Computed values

crystal & system & method & remark & net Bader charge on the adsorbate [e] & vacuum level shift on adsorption [eV] \\
\hline
AsH$_{3}$ adsorbate on non-crystalline HfO$_{2}$ with an areal density of 6.7 OH groups per nm² & coverage 0.84 per nm², intact & r2SCAN+rVV10 & one small patch, and a learned potential made the glass & 0.04 & -0.12 \\